First-principles data

Compound & Symmetry & Case & measured & Functional & Remark & Result \\
\hline
In$_5$Ga$_3$Se$_5$S$_3$ & P1 & neutral selenium antisite on the indium site (site 5 of 5), 32-atom cell & - & HSEsol & - & calculated widest gap in the density of states around E$_F$ 1.115 eV; calculated HOMO-LUMO energy gap ΔE$_{HL}$ 1.115 eV; total magnetization of the cell 1 μB; maximum spin magnetic moment on a single atom 0.372 μB \\
BiSb$_3$Se$_3$Te$_3$ & Cm & - & - & HSE06@PBE & - & calculated widest gap in the density of states around E$_F$ 0.351 eV; calculated HOMO-LUMO energy gap ΔE$_{HL}$ 0.351 eV \\
NaLaOSe & R3m & - & - & HSE06@PBE & - & calculated widest gap in the density of states around E$_F$ 2.996 eV; calculated HOMO-LUMO energy gap ΔE$_{HL}$ 2.996 eV \\
CdInGaO$_4$ & Imma & neutral indium vacancy defect, 28-atom cell & - & DFT (PBE) & - & calculated widest gap in the density of states around E$_F$ 0.888 eV; calculated HOMO-LUMO energy gap ΔE$_{HL}$ 0.000 eV \\
ordered WS$_{0.5}$Se$_{1.5}$ & P3m1 & substitutional phosphorus on the sulfur site, 1 in 4 & - & GFN1-xTB (tight binding) & - & calculated widest gap in the density of states around E$_F$ 0.496 eV; calculated HOMO-LUMO energy gap ΔE$_{HL}$ 0.000 eV \\
ordered Sn$_{0.5}$Ge$_{0.5}$O$_2$ & Cmmm & - & - & HSEsol & - & calculated widest gap in the density of states around E$_F$ 2.341 eV; calculated HOMO-LUMO energy gap ΔE$_{HL}$ 2.341 eV \\
In$_2$GaAlO$_6$ & P$\bar{6}$m2 & - & - & HSE03 & - & calculated widest gap in the density of states around E$_F$ 3.308 eV; calculated HOMO-LUMO energy gap ΔE$_{HL}$ 3.308 eV \\
Mg2ZrO4 & I-42d & N substituting for O, 6.25% N & - & DFT (PBEsol) & doubtful & calculated widest gap in the density of states around E$_F$ 2.221 eV \\
MnO (manganese(II) oxide) & R$\bar{3}$m & neutral manganese vacancy defect, 28-atom cell & undoped MnO (Fm-3m): band gap 3.7 eV & HSE06 hybrid DFT & - & calculated widest gap in the density of states around E$_F$ 1.915 eV; calculated HOMO-LUMO energy gap ΔE$_{HL}$ 0.183 eV; total magnetization of the cell 3 μB; maximum spin magnetic moment on a single atom 4.532 μB \\
ordered GaSe$_{0.75}$S$_{0.25}$ & Imm2 & neutral selenium vacancy defect (site 1 of 3), 32-atom cell & - & DFT-LDA & - & calculated widest gap in the density of states around E$_F$ 0.237 eV; calculated HOMO-LUMO energy gap ΔE$_{HL}$ 0.237 eV \\
SrSnO$_3$ (strontium stannate) & Imma & substitutional chlorine on the oxygen site (4-fold site), 16.7% Cl & undoped SrSnO3 (perovskite, Pnma): optical gap 4.06 eV & BLYP & - & calculated widest gap in the density of states around E$_F$ 0.441 eV; calculated HOMO-LUMO energy gap ΔE$_{HL}$ 0.000 eV \\
rock-salt barium telluride & Fm$\bar{3}$m & - & - & HSE06@PBE & - & calculated widest gap in the density of states around E$_F$ 2.256 eV; calculated HOMO-LUMO energy gap ΔE$_{HL}$ 2.256 eV \\
WZ gallium arsenide & - & substitutional carbon on the arsenic site, 12.5% C & GaAs (phase not stated): band gap 1.43 eV (low-temperature grown) & r2SCAN+rVV10 & - & calculated widest gap in the density of states around E$_F$ 0.320 eV; calculated HOMO-LUMO energy gap ΔE$_{HL}$ 0.000 eV \\
ordered Hf$_{0.25}$Zr$_{0.75}$O$_2$ & Amm2 & neutral oxygen vacancy defect (site 3 of 6), 24-atom cell & - & HSE06@PBE & - & calculated widest gap in the density of states around E$_F$ 3.689 eV; calculated HOMO-LUMO energy gap ΔE$_{HL}$ 2.022 eV \\
Sc$_3$GaAl$_2$N$_6$ & P1 & - & - & r2SCAN0 & - & calculated widest gap in the density of states around E$_F$ 4.872 eV; calculated HOMO-LUMO energy gap ΔE$_{HL}$ 4.872 eV \\
NaLaW$_2$O$_8$ (sodium lanthanum tungstate) & C2 & neutral tungsten vacancy defect (site 1 of 2), 24-atom cell & undoped NaLaW2O8 (I41/a): optical gap 4.07 eV (powder, UV absorption spectroscopy) & MS2 & doubtful & calculated widest gap in the density of states around E$_F$ 1.097 eV \\
MgMnTe$_2$ & P$\bar{4}$m2 & substitutional indium on the magnesium site, 1 in 8 & - & DFT (PBE) & - & calculated widest gap in the density of states around E$_F$ 1.078 eV; calculated HOMO-LUMO energy gap ΔE$_{HL}$ 0.000 eV \\
monoclinic LaTaO4 & P21/c & - & - & LDA+U & - & calculated widest gap in the density of states around E$_F$ 3.426 eV; calculated HOMO-LUMO energy gap ΔE$_{HL}$ 3.426 eV \\
ordered WSe$_{1.25}$S$_{0.75}$ & Cm & - & - & r2SCAN+D3(BJ)-ATM & - & calculated widest gap in the density of states around E$_F$ 0.969 eV; calculated HOMO-LUMO energy gap ΔE$_{HL}$ 0.969 eV \\
rhombohedral boron carbide & - & neutral carbon vacancy defect (2-fold site), 30-atom cell & undoped B4C (R-3m): band gap 2.09 eV (boron carbide, exact stoichiometry not stated; later revised value) & HSE06@PBE & doubtful & calculated widest gap in the density of states around E$_F$ 1.219 eV \\
Li6GeMoO8 & P2 & - & - & HSE06@PBE & - & calculated widest gap in the density of states around E$_F$ 4.185 eV; calculated HOMO-LUMO energy gap ΔE$_{HL}$ 4.185 eV \\
ZnTe (zinc telluride) & Imm2 & under -3% of biaxial strain in the (110) plane & unstrained ZnTe (phase not stated): band gap 2.26 eV (300 K, direct; zincblende and wurtzite not distinguished) & PBE0@PBE & - & calculated widest gap in the density of states around E$_F$ 2.648 eV; calculated HOMO-LUMO energy gap ΔE$_{HL}$ 2.648 eV \\
HgZnTe2 & P3m1 & - & - & PBE0 & - & calculated widest gap in the density of states around E$_F$ 1.663 eV; calculated HOMO-LUMO energy gap ΔE$_{HL}$ 1.663 eV \\
CaCN$_2$ (calcium cyanamide) & R$\bar{3}$m & - & - & r2SCANh & - & calculated widest gap in the density of states around E$_F$ 4.619 eV; calculated HOMO-LUMO energy gap ΔE$_{HL}$ 4.619 eV \\